First-principles data

We ran PET-MAD-S 1.6 (machine-learned potential) on the (100) face of tetragonal GaSb (gallium antimonide) [I$\bar{4}$m2] (16.6 Å film) and found that its γ$_{surf}$ is 0.42 J/m2.
We ran LDA on monoclinic Sn$_{2}$Pb$_{3}$S$_{5}$(010) surface [C2/m] (11.7 Å film) and found that its γ$_{surf}$ is 0.27 J/m2.
We ran r²SCAN on ThSi2-type barium digermanide(110) surface [I4$_{1}$/amd] (8.4 Å film) (remark: doubtful: it includes the strain energy of another functional's geometry) and found that its γ$_{surf}$ is 0.55 J/m2.
We ran MACE-MPA-0 (machine-learned potential) on tetragonal Pd$_{2}$CaGe$_{2}$(100) surface [I4/mmm] (4.4 Å film) and found that its γ$_{surf}$ is 0.85 J/m2.
We ran PET-MAD-S 1.6 (machine-learned potential) on the (110) face of cubic MoC (molybdenum monocarbide) [F$\bar{4}$3m] (4.9 Å film) and found that its γ$_{surf}$ is 1.63 J/m2.
We ran GGA-PBEsol on orthorhombic PdAg$_{2}$O$_{2}$(010) surface [Immm] (9.1 Å film) (remark: doubtful: it includes the strain energy of another functional's geometry) and found that its γ$_{surf}$ is 1.03 J/m2.
We ran PET-OMAD-S (machine-learned potential) on monoclinic Cu$_{2}$NI(100) surface [C2] (9.4 Å film) and found that its γ$_{surf}$ is 0.38 J/m2.
When the (100) surface of CrNi3 [I4/mmm] (6.9 Å film) is calculated with GGA-PBE (remark: not the ground state; doubtful: it includes the strain energy of another functional's geometry), the γ$_{surf}$ is 2.39 J/m2.
We ran CHGNet 0.3.0 (machine-learned potential) on the (101) surface of BaCo2As2 [I4/mmm] (3.7 Å film) and found that its γ$_{surf}$ is 0.72 J/m2.
We ran GGA-PBE on rhombohedral Pb$_{4}$S$_{2}$SeTe(11$\bar{2}$0) surface [R3m] (4.4 Å film) and found that its γ$_{surf}$ is 0.16 J/m2.
When trigonal ordered In$_{0.5}$Al$_{0.5}$N(11$\bar{2}$0) surface [P3m1] (10.0 Å film) is calculated with revPBE+D3(BJ) (remark: doubtful: it includes the strain energy of another functional's geometry), the γ$_{surf}$ is 1.71 J/m2.
We ran LDA on triclinic WHfO$_{4}$(100) surface [P$\bar{1}$] (15.0 Å film) (remark: doubtful: it includes the strain energy of another functional's geometry) and found that its γ$_{surf}$ is 2.34 J/m2.
We ran GGA-PBEsol on orthorhombic Mo$_{2}$Ti$_{2}$CN$_{3}$(100) surface [Imm2] (4.3 Å film) and found that its γ$_{surf}$ is 2.98 J/m2.
When L12 hafnium trialuminide(111) surface [Pm$\bar{3}$m] (21.1 Å film) is calculated with GGA-PBEsol, the γ$_{surf}$ is 1.15 J/m2.
When monoclinic Sn$_{4}$Ni$_{3}$(110) surface [C2/m] (3.9 Å film) is calculated with r²SCAN (remark: doubtful: it includes the strain energy of another functional's geometry), the γ$_{surf}$ is 1.17 J/m2.
We ran PET-OMAD-S (machine-learned potential) on rhombohedral SnGeSeTe(11$\bar{2}$0) surface [R3m] (6.4 Å film) and found that its γ$_{surf}$ is 0.49 J/m2.
When the (010) surface of GeSi2N4 [P21/m] (5.9 Å film) is calculated with MACE-MPA-0 (machine-learned potential), the γ$_{surf}$ is 2.20 J/m2.
When tetragonal CuNiRu(110) surface [I4mm] (5.5 Å film) is calculated with MACE-MPA-0 (machine-learned potential), the γ$_{surf}$ is 2.05 J/m2.
When tetragonal CrWN$_{2}$(110) surface [I4mm] (7.8 Å film) is calculated with LDA (remark: doubtful: it includes the strain energy of another functional's geometry), the γ$_{surf}$ is 2.00 J/m2.
We ran GGA-PBEsol on rhombohedral ordered HgS$_{0.2}$Se$_{0.8}$(11$\bar{2}$0) surface [R3m] (8.6 Å film) and found that its γ$_{surf}$ is 0.18 J/m2.
When alpha-copper indium diselenide(110) surface (10.2 Å film) is calculated with LDA (remark: doubtful: it includes the strain energy of another functional's geometry), the γ$_{surf}$ is 0.52 J/m2.
We ran PBE+D3 on the (110) face of tetragonal SnS$_{2}$ (tin disulfide) [I$\bar{4}$2d] (10.8 Å film) (remark: doubtful: it includes the strain energy of another functional's geometry) and found that its γ$_{surf}$ is 0.69 J/m2.
We ran PBEsol+D3(BJ) on beta-mercury sulfide(110) surface [F$\bar{4}$3m] (12.5 Å film) and found that its γ$_{surf}$ is 0.53 J/m2.
When tetragonal InScY$_{2}$N$_{4}$(100) surface [I$\bar{4}$m2] (9.6 Å film) is calculated with r²SCAN, the γ$_{surf}$ is 1.03 J/m2.